Q: What does a collision-limit estimate on ωB97M-V//PBE0-D3(BJ) give for the gas-phase reaction BH3(thf) → BH3 + THF (thf: tetrahydrofuran) (remark: not checked against measurements)?
A: The upper-bound log10 k(p→∞) at 200 °C, with k in s⁻¹ is 8.1, the upper-bound log10 k(p→∞) at 300 °C, with k in s⁻¹ is 9.7 and the upper-bound log10 k(p→∞) at 400 °C, with k in s⁻¹ is 10.9.

Q: What does HSE06 on r2SCAN geometries give for an O atom (bonded to 1 Ga and 2 Zn; 2.94 Å from the defect) at interstitial H (charge +1; as a hydroxyl; nearest metals Zn at 2.5 Å, In at 2.6 Å, Zn at 2.6 Å, Ga at 2.7 Å and Zn at 2.9 Å) in a-InGaZnO4 (low density, 5.53 g/cc) (remark: such values missed their lab check; a learned potential made the glass; the structure isn't a minimum in HSE06; includes a lasting rearrangement of the glass)?
A: The oxygen-17 quadrupolar coupling C_Q is 5.49 MHz.

Q: What does r2SCAN ΔSCF on r2SCAN+rVV10 geometries give for a surface Al atom (bonded to F and 4 O, and to Cl of the adsorbate; 1.8 Å below the adsorbate-free surface's top heavy atom) beside intact adsorbed SiMe3Cl on amorphous Al2O3 with 7.2 F atoms/nm² (coverage 0.90 per nm²) (remark: its lab check passed, but had no case like this; one small patch, and a learned potential made the glass; the surface is metastable, as it has a lower form)?
A: The Al 2p3/2 binding energy shift relative to the substrate peak is 0.69 eV, the initial-state contribution to the substrate-referenced aluminum 2p3/2 binding-energy shift is 0.70 eV and the Al 2p3/2 final-state shift vs. the substrate line is -0.01 eV.

Task: estimate the DFT (PBEsol) result for a (001)-oriented TiO2/HfO2 superlattice in the rutile structure (5 and 1 cation planes in turn, stress-free, space group C2/m, the ideal rutile cell's axes a ≤ b, single domain at 0 K and fixed strain) (remark: the same calculation in r2SCAN+rVV10 missed its lab check; the rutile cell can't hold a distortion that may lower it; undoped rutile TiO2 comes out much too soft).
Answer: out-of-plane dielectric constant between fields of ±1 MV/cm 283, induced polarization P_ind (1 MV/cm, E ⊥ layers) 25.00 μC/cm2 and stored energy density at an out-of-plane field of 1 MV/cm 8.86 J/cm³

Q: What does r2SCAN+rVV10 give for the reaction SnH4(g) + H* → SnH3* + H2(g) (exchange with a surface group; the molecule's Sn atom gives one of its own H atoms to the leaving group, and takes the surface's) at a surface Si atom on H-covered Si(110) (1.25 nm² cell)?
A: The zero-point vibrational energy (ZPVE) correction to the barrier height, measured from the adsorbed state is -0.09 eV, the ΔE_ZPE of the TS with respect to the separated reactants is -0.07 eV, the zero-point correction to E_ads before reaction is 0.03 eV and the zero-point vibrational energy (ZPVE) correction to the reaction energy between separated reactants and separated products is -0.08 eV.

Task: estimate the DFT (PBEsol) result for Ni6 on θ-TaN(0001) terminated by a full NH layer in place of the next N (lowest form found, unreacted with the surface) (remark: the same calculation in r2SCAN+rVV10 missed its lab check; a larger cell may hold a lower, longer shape; rests on an intact structure that is metastable against reacting with the surface; the program warned about an electronic state; an idealized termination).
Answer: island binding energy per atom with respect to well-separated adatoms (> 0 if bound) 0.21 eV, reaction energy for cluster(N) → cluster(N−1) + isolated adatom, all adsorbed 0.37 eV, formation energy per atom relative to the bulk metal 1.97 eV, average binding energy per atom of the supported cluster, free-atom reference (positive = bound) 3.49 eV and energy cost of dividing into two surface-bound clusters with 4 and 2 atoms 1.08 eV

Task: estimate the r2SCAN meta-GGA result for an extra sodium atom in H-free silicon oxycarbide glass containing 9% C (charge +1, mean over cells' lowest sites) (remark: the glass is a bond-switching model).
Answer: Bader partial charge of sodium 0.92 e and total spin moment M_tot 0 Bohr magnetons

Task: estimate the RPBE on r2SCAN+rVV10 geometries result for Pt on free-standing graphene with an O_4 divacancy (O substituting rim carbons) (remark: the same calculation in r2SCAN+rVV10 missed its lab check).
Answer: Eb at the lowest-energy site, relative to the free atom (positive = bound) 2.06 eV, ETS − E_free atom for penetration through the sheet 0.28 eV, energy at the most stable site relative to an adatom on the pristine sheet -0.97 eV and transition-state energy for passing through the sheet, relative to an adatom on the pristine sheet 1.37 eV

Q: What does PBE0-D3(BJ) give for the gas-phase reaction GeH4 + NH3 → GeH3(NH2) + H2 (remark: not checked against measurements)?
A: The heat of reaction at 298 K (ΔH, negative if exothermic) is 22.8 kJ mol⁻¹ and the entropy change of the reaction at 298 K and 1 bar is -4 J/(mol K).

Q: What does PBE0-D3(BJ)//ωB97X-D3(BJ) give for gaseous GeMe⁻ (triplet, anion of: methylgermanium) (remark: the singlet is spin-contaminated, so the true gap is probably about twice this)?
A: The ΔE_elec(singlet − triplet) is 0.24 eV.

Task: estimate the r2SCAN+rVV10 result for (Al_Hf, V_O) defect pair at the 180° domain wall parallel to (010) in the polar orthorhombic Pca2₁ phase of HfO2 (with the tetragonal pattern reversed and the polar layers in register, which is locally Pbca, charge +1, defect at (0, 0, 0) and (-0.25, -0.25, 0.25) of the non-polar parent's cell, 3-fold O site, one defect per 53 Å² of wall, wall moving with oxygen crossing the cation plane) (remark: not checked against measurements; the wall slides freely from some places; a lower path may be missing; uncorrected for its images' field, which can attract the wall).
Answer: overall energy barrier for the domain wall to pass the defect, easier direction 1.037 eV and largest overall uphill energy for the domain wall to get past the defect, harder of the two directions 1.069 eV

Q: What does r2SCAN meta-GGA give for an O atom (neighbours Zn at 1.90 Å (which has 3 O), Zn at 2.00 Å (4 O), Zn at 2.03 Å (5 O), Zn at 2.06 Å (4 O); 2.94 Å from the defect) at an O vacancy (charge +1; the missing O was bonded to 4 Zn; nearest metals Zn at 1.8 Å, Zn at 1.9 Å, Zn at 2.0 Å, Zn at 2.3 Å and Ga at 3.5 Å) in amorphous In-Ga-Zn oxide (In:Ga:Zn = 1:1:4) (remark: not checked against measurements; a learned potential made the glass; this form is never the stable one in HSE06)?
A: The ¹⁷O Fermi contact term is -12.5 MHz, the ¹⁷O hyperfine principal value (smallest in magnitude) is -1.6 MHz, the oxygen-17 principal hyperfine parameter A of intermediate magnitude is -1.8 MHz and the largest-magnitude ¹⁷O A-tensor principal component is -34.2 MHz.

Task: estimate the ωB97M-V//ωB97X-D3(BJ) result for dissociative electron attachment to gas-phase SnCl3(OH) forming OH⁻ and SnCl3 (remark: not checked against measurements).
Answer: 0 K thermochemical limit for the reaction 1.89 eV

Task: estimate the transition-state theory on rev-vdW-DF2//r2SCAN+rVV10 result for the reaction HfCp(OMe)3 → C8H13HfO3* + H* (by C-H scission; HfCp(OMe)3 = (cyclopentadienyl)trimethoxohafnium) at a full inhibitor layer of acetylacetone (enol) (bound by Hacac → C5H7O2* + ½ H2; 2.7 per nm²), less one molecule per cell, on bare (110) face of tungsten (1.48 nm² cell, gas at 10 Pa) (remark: not checked against measurements; from a constrained structure, not a true saddle; other bonds change too; with estimated vibrations).
Answer: log kb (base 10, backward reaction, s⁻¹) at 250 °C -5.0

Q: What does r2SCAN on HSE06 geometries give for B_Si–N_O in α-quartz silicon dioxide in P3_221 (charge -1, spin 1/2, about C1 symmetry, nucleus: O with 1 B at 1.47 Å and 1 Si at 1.58 Å, 2.43 Å from the atom with the most spin)?
A: The ¹⁷O quadrupole coupling constant is -5.69 MHz and the spin-up minus spin-down electron count in the atom's Voronoi cell is 0.025 electrons.

Task: estimate the ωB97X-D3(BJ) result for gaseous HfCl (name: hafnium monochloride).
Answer: zero-point energy correction 0.024 eV and harmonic wavenumber (ωe) 384 cm^-1

Q: What does HISS give for N on O's site in amorphous In-Ga-Zn oxide (In:Ga:Zn = 4:1:1) (at an O site originally bonded to Ga at 1.98 Å, In at 2.11 Å, In at 2.23 Å, In at 2.43 Å) (remark: a learned potential made the glass; not checked against measurements, and a related check on crystals missed; one site in one model)?
A: The energy of the oxygen vacancy filling reaction with half a molecule of N2 (defect charge +2 unfilled and -1 filled, Fermi level at the conduction band minimum, negative if favoured) is 0.47 eV.

Task: estimate the r2SCAN+rVV10 result for Br(ads) on bare Mo(110), atomic adsorption (coverage 0.89 per nm²) (remark: this method missed its lab check).
Answer: E_ads (negative for stable adsorption) -4.24 eV and E(adsorbate/surface) − E(surface) − ½E(Br2) -3.07 eV

Task: estimate the r2SCAN-D4//ωB97X-D3(BJ) result for gas-phase CH2⁺ formation via e⁻ + CH2CN → CN + CH2⁺ + 2e⁻ (parent molecule: cyanomethyl radical) (remark: not checked against measurements).
Answer: 0 K thermochemical limit for the reaction 16.52 eV

Q: What does rev-vdW-DF2//r2SCAN+rVV10 give for the reaction [C5H7O2]* + Ru(EtCp)2 → EtCp* + [C5H7O2]Ru(EtCp)* (Ru(EtCp)2 = bis(ethylcyclopentadienyl)ruthenium) at a full inhibitor layer of acetylacetone (enol) (bound by Hacac + OH* → C5H7O2* + H2O; 2.8 per nm²) on Cu2O(100) with 5.6 bridging OH per nm² (a model of copper's native oxide) (1.43 nm² cell) (remark: not checked against measurements; from a constrained structure, not a true saddle; the constraint may raise the top)?
A: The saddle-point energy relative to the isolated reactants is 2.88 eV and the energy barrier with respect to the adsorbed state is 3.44 eV.

Task: estimate the ωB97X-D3(BJ) result for gaseous SiF2Br⁻ (singlet, anion of: bromodifluorosilyl radical).
Answer: net atomic charge of silicon in the Hirshfeld scheme -0.01 e, Hirshfeld net atomic charge on each fluorine -0.29 e and net atomic charge of bromine in the Hirshfeld scheme -0.42 e

Q: What does DD-RSH-CAM give for H on O's site in B-Nb2O5 in C2/c (on the 8f site with 2 Nb neighbours at a mean 1.94 Å) (remark: a further charge may be stable; this method missed its lab check)?
A: The most positive thermodynamically stable charge state is 1 e and the lowest stable charge state q is 0.00 e.

Q: What does ωB97M-V//ωB97X-D3(BJ) give for the protolytic ligand substitution of TaF5(g) with HN(CH3)2(g) that produces Ta(N(CH3)2)F4(g) and releases HF(g)?
A: The Eckart tunnelling factor κ at 100 °C for the highest TS is 1, the Eckart tunnelling factor κ at 200 °C for the highest TS is 1, the Eckart tunnelling factor κ at 300 °C for the highest TS is 1 and the Eckart tunnelling factor κ at 400 °C for the highest TS is 1.

Q: What does PBEsol on r2SCAN geometries give for interstitial Ru in amorphous ZrO2 (charge +1, Fermi level at mid-gap, mean over cells' lowest sites) (remark: not checked against measurements; a learned potential made the glass)?
A: The solution energy with bulk ruthenium as the reference state is 2.45 eV and the solution energy relative to a free Ru atom is -5.32 eV.

Task: estimate the transition-state theory on PBE0-D3(BJ) result for the gas-phase reaction SiH2(NHtBu)2 → Si(NHtBu)2 + H2 (remark: not checked against measurements).
Answer: log10(k∞/s⁻¹) at 200 °C -17.8, log10(k∞/s⁻¹) at 300 °C -12.4 and log10(k∞/s⁻¹) at 400 °C -8.5

Q: What does HSE06 on r2SCAN geometries give for an O atom (neighbours Ga at 1.82 Å (which has 4 O), Zn at 2.00 Å (5 O), In at 2.19 Å (5 O); 2.64 Å from the defect) at an O vacancy (charge +1; the missing O was bonded to 1 Ga and 2 Zn; nearest metals Zn at 1.7 Å, Ga at 1.7 Å, Zn at 2.3 Å, Zn at 2.6 Å and Ga at 3.3 Å) in amorphous multicomponent oxide with In, Ga and Zn cations in a mole ratio of 1:3:6 (remark: a learned potential made the glass; this form is never the stable one in HSE06)?
A: The spin-up minus spin-down s-electron count in the atomic PAW sphere is 0.004 electrons and the p-orbital spin population in the atom's PAW sphere is 0.044 electrons.

Task: estimate the RPBE result for Ru substituting for Al at the Σ3 (111)[1-10] symmetric tilt grain boundary in IrAl with the CsCl structure (one solute atom per 0.62 nm²) (remark: not checked against measurements).
Answer: ΔE_seg for the lowest-energy segregation site, bulk IrAl substitutional reference (negative = attractive) -1.26 eV

Q: What does r2SCAN on r2SCAN+rVV10 geometries give for a Cl atom (bonded to Si; one of 2 alike) of intact adsorbed Si2Cl6 on clean (110) surface of RuAl (coverage 1.00 per nm²) (remark: at best metastable, as a reacted form is lower; a charge-transfer final state, so the main line may lie higher)?
A: The Bader charge of Cl with the core hole (hole charge included) is -0.10 e and the screening electrons gained by the adsorbate with the core hole (Bader count, which overstates charge transfer) is 0.85.

Task: estimate the RPBE result for a single Mo adatom on fcc Co(100).
Answer: nearest-neighbour distance to Co at the preferred adsorption site 2.32 Å, zad − z_top(clean) at the lowest-energy site 1.49 Å, QTAIM (Bader) charge at the minimum-energy site 0.32 e and unsigned Hirshfeld spin moment of the adatom in its ground-state adsorption site 0.98 Bohr magnetons

Q: What does r2SCAN+rVV10 give for the ligand transfer F* + SiCl2(CH3)2 → Cl* + SiFCl(CH3)2, which hands Cl to a top Ti atom (originally bonded to 4 O and 2 F) on (101) facet of anatase TiO2, fluorinated with 10.3 F per nm² (1.16 nm² cell) (remark: this method missed its lab check on barriers)?
A: The reaction barrier with respect to the adsorbed reactant is 1.27 eV, the ΔETS (relative to the separated reactants) is 0.90 eV and the reverse activation barrier relative to the adsorbed products is 0.77 eV.

Q: What does PBE0-D3(BJ) give for the gas-phase reaction Zr(MeCp)(OH)3 → Zr(MeCp)(OH)2 + OH?
A: The initial-state Zr-O bond length for the ligand that is lost is 1.948 Å, the overall Wiberg-Mayer bond order between the leaving ligand and the rest of the complex is 0.96, the relaxed bond stiffness (inverse compliance) of the bond being cleaved is 293 N/m, the atoms-in-molecules (AIM) charge on the leaving ligand in the reactant is -0.67 e and the De to unrelaxed fragments is 526 kJ mol⁻¹.

Task: estimate the PBEsol ΔSCF on r2SCAN+rVV10 geometries result for a Si atom (bonded to O and 3 C) of intact adsorbed SiMe3(OMe) on p(2×2)-O/Ir(111) (0.25 ML, fcc hollow) (coverage 0.98 per nm²) (remark: not checked against measurements; a bond of the surface opens).
Answer: core-level Si 2p3/2 binding-energy shift (relative to Si bonded to O and 3 C in gaseous SiMe3(OMe), after adding the adsorbate-free surface's work function) -0.05 eV